{"compound": "amorphous oxide with a metal composition of In:Ga:Zn = 1:3:6", "system": "O atom (bonded to 2 In, 1 Ga and 1 Zn; 2.98 Å from the defect) at an O vacancy (charge 0; the missing O was bonded to 1 In, 2 Ga and 1 Zn; nearest metals Ga at 1.7 Å, Ga at 1.7 Å, Zn at 1.8 Å, In at 2.7 Å and Ga at 3.2 Å)", "method": "HSE06 on r2SCAN geometries", "remark": "such values missed their lab check; a learned potential made the glass; the sign means little, as η is near 1", "C_Q(¹⁷O) [MHz]": 2.64}
{"compound": "low-density amorphous InGaZnO₄ (5.53 g/cm³)", "system": "O atom (bonded to 2 In and 1 Ga at 1.88 to 2.13 Å), defect-free, melt-quenched sample 4", "method": "r2SCAN with semicore states", "remark": "such values missed their lab check; a learned potential made the glass", "C_Q(¹⁷O) [MHz]": 4.65}
{"compound": "amorphous oxide with a metal composition of In:Ga:Zn = 4:1:1", "system": "O atom (bonded to 1 In, 1 Ga and 2 Zn; 3.80 Å from the defect) at an O vacancy holding one H (charge +1; as H on metal; the missing O was bonded to 2 In, 1 Ga and 1 Zn; nearest metals In at 2.1 Å, Ga at 2.1 Å, In at 2.2 Å, Zn at 2.4 Å and Zn at 3.4 Å)", "method": "r²SCAN", "remark": "such values missed their lab check; a learned potential made the glass", "C_Q(¹⁷O) [MHz]": 2.25, "η (EFG)": 0.15}
{"compound": "amorphous InGaO_x (In/Ga = 2/1)", "system": "O atom (bonded to 3 In at 2.08 to 2.10 Å), defect-free, melt-quenched sample 1", "method": "LAK on r2SCAN geometries", "remark": "such values missed their lab check; a learned potential made the glass", "C_Q(¹⁷O) [MHz]": 4.58}